First-principles data

Ta6Mo (space group I4/mmm) by r2SCAN (remark: metallic, and in good metals electrons carry most of the heat) → ratio of bulk modulus to shear modulus 3.44, longitudinal sound velocity 4.29 km/s, v_t 1.97 km/s, average acoustic velocity 2.22 km/s, θ_D 253 K, κ_L,min 0.68 W m⁻¹ K⁻¹
Ba₆Ga₂Bi (space group Immm, No. 71) by r2SCAN → total magnetic moment per atom 0.00 μB per atom
V5Mn6Al (space group Immm) by r2SCAN → site-projected magnetic moment of Al -0.10 μB
Ta4Ni2N (space group Fd-3m) by r2SCAN → DOS at E_F with SOC 0.65 per eV per atom, E_coh with spin-orbit coupling 6.97 eV/atom
C₅H₆N₂O₅ (space group P1̄, No. 2) by r²SCAN+rVV10 → splitting of the top two valence bands 0.49 eV
C₄H₁₈Cl₃GdN₆O₈ (space group C2/c, No. 15) by HSE06 → calculated lowest direct bandgap 6.22 eV
HoRu₂Ge₂ (space group I4/mmm, No. 139) by r2SCAN → g(E_F) 0.43 per eV per atom
Bi₄SbS₇ (space group Cm, No. 8) by r²SCAN+rVV10 → main component V_zz of the EFG tensor at Sb 8.65 ×10²¹ V/m², quadrupole asymmetry parameter for antimony 0.49, magnitude of the Sb quadrupole coupling constant 114 MHz, maximum antimony nuclear quadrupole resonance (NQR) frequency 32.7 MHz
YFeRhGe₂ (space group I4̄m2, No. 119) by r2SCAN → resistivity × MFP, worst axis 46.3 ×10⁻¹⁶ Ω m²
BaYAgS₃ (space group P2₁/m, No. 11) by r²SCAN+rVV10 → stiffness matrix element C44 31.4 GPa, stiffness matrix element C55 24.0 GPa, stiffness matrix element C66 41.9 GPa, stiffness matrix element C15 -9.5 GPa, stiffness matrix element C25 1.5 GPa, stiffness matrix element C35 0.3 GPa
La₃AgZn₂ (space group P4/mmm, No. 123) by r2SCAN → g(E_F) 0.89 per eV per atom
SrCa₂P₂ (space group P3̄m1, No. 164) by r²SCAN+rVV10 → magnitude of the Ca quadrupole coupling constant 1.59 MHz, maximum calcium nuclear quadrupole resonance (NQR) frequency 0.341 MHz, main component V_zz of the EFG tensor at P 0.95 ×10²¹ V/m², quadrupole asymmetry parameter for phosphorus 0.00